[ωB97M-V//ωB97X-D3(BJ)] gas-phase dissociative electron attachment e⁻ + SiMe2(OMe)2 → SiMe(OMe)2⁻ + CH3 (remark: not checked against measurements): thermodynamic threshold (T = 0 K) = 2.92 eV
[scalar-relativistic r2SCAN] an isolated pair of neutral Sn and Os atoms, lowest electronic state found, relative to the separate atoms (remark: not checked against measurements): E_int at R = 0.9 Å = 464.1 eV, E_int at R = 1 Å = 293.1 eV
[ωB97M-V/SMD//B3LYP-D4] aqueous cleavage of the Hf-O bond of Hf(OH)3-OY(OH)2(H2O) (a cluster model of doped or mixed HfO2) by water, hydrolytic cleavage in neat water with 3 additional explicit waters (remark: this method missed its lab check; the metal has fewer neighbors than in many solids, so may react far more easily than its film; the metal may hold too few waters; ωB97M-V's barriers on metals are below measured ones; forms with a further bridge, which can be much lower, were left out): ΔG‡ component at 25 °C from the electronic energy in vacuum = 82.9 kJ mol⁻¹, implicit solvation contribution to the free energy barrier at 25 °C = -30.6 kJ mol⁻¹, ZPE correction to the activation free energy at 25 °C = 4.0 kJ mol⁻¹, thermal enthalpy contribution to the Gibbs free energy of activation at 25 °C = -4.9 kJ mol⁻¹, entropy correction (-TΔS) to the Gibbs activation energy at 25 °C = 10.3 kJ mol⁻¹
[LAK on r2SCAN geometries] a-InGaZnO (In:Ga:Zn = 1:3:6), O atom (bonded to 1 Ga and 2 Zn; 3.15 Å from the defect) at an O vacancy (charge +2; the missing O was bonded to 2 Ga and 2 Zn; nearest metals Zn at 2.4 Å, Ga at 2.4 Å, Zn at 2.5 Å, Ga at 3.0 Å and Zn at 3.1 Å) (remark: such values missed their lab check; a learned potential made the glass): ¹⁷O quadrupolar coupling constant C_Q = 5.64 MHz
[r²SCAN] amorphous Ga2O3, O atom (neighbours Ga at 1.76 Å (which has 4 O), Ga at 1.81 Å (4 O); 2.56 Å from the defect) at an O vacancy holding one H (charge -1; as H on metal; the missing O was bonded to 3 Ga; nearest metals Ga at 1.5 Å, Ga at 1.7 Å, Ga at 2.2 Å, Ga at 2.9 Å and Ga at 3.4 Å) (remark: not checked against measurements; a learned potential made the glass; metals trap two of the electrons, and in HSE06 such forms are almost never as stable as charge +1; includes a lasting rearrangement of the glass; without the cell's charged background, about 0.2 eV higher per unit of positive charge; with the core hole its sign may differ): initial-state O 1s core-level binding energy shift relative to the O average in the defect-free film = -0.83 eV, initial-state O 1s core-level binding energy shift relative to the same atom in the defect-free structure = -0.69 eV
[ωB97M-V//r2SCAN+rVV10] fluorinated m-ZrO2(-111), F areal density 18.0 × 10¹⁴ cm⁻², etch step *ZrF5 + *O + HF(g) + H2O(g) → *ZrF5-F + *O-H + H2O(g) (HF splitting its H-F bond over ZrF5 and O, with H2O as the proton's relay), periodic surface cell, 1.33 nm² in area (remark: not checked against measurements; a barrierless path may exist; a higher saddle may lie on the way; other bonds change too; the saddle covers only a later part of the step; the saddle may be that of another motion; the surface is metastable, as it has a lower form): activation energy referenced to the starting configuration of the path = 1.06 eV, energy of the TS referenced to the separated reactants = -0.76 eV, overall barrier height with desorption, max(E_j − E_i) for state j after state i = 1.88 eV
[r²SCAN] amorphous oxide of Ga and Zn in the atomic ratio 1:1, Zn atom (bonded to 5 O; 3.91 Å from the defect) at an O vacancy holding one H (charge -1; as H on metal; the missing O was bonded to 2 Ga and 2 Zn; nearest metals Ga at 1.5 Å, Ga at 1.6 Å, Zn at 1.9 Å, Zn at 2.4 Å and Zn at 2.9 Å) (remark: not checked against measurements; a learned potential made the glass; metals trap two of the electrons, and in HSE06 such forms are almost never as stable as charge +1; without the cell's charged background, about 0.2 eV higher per unit of positive charge; with the core hole its sign may differ): initial-state Zn 1s core-level binding energy shift relative to the Zn average in the defect-free film = -0.17 eV, initial-state Zn 1s core-level binding energy shift relative to the same atom in the defect-free structure = -0.12 eV
[r2SCAN+rVV10] bare (100) face of TiN, reaction MoCl5 → MoCl4* + Cl* at a full inhibitor layer of pivalic acid (bound by tBuCOOH → C5H9O2* + ½ H2; 3.9 per nm²), 1.78 nm² of surface per supercell (remark: an unconfirmed saddle; the reference layer relaxed to a lower form): interatomic distance between the reacting molybdenum and chlorine atoms at the transition state = 3.19 Å, interatomic distance between the reacting chlorine and titanium atoms at the transition state = 3.55 Å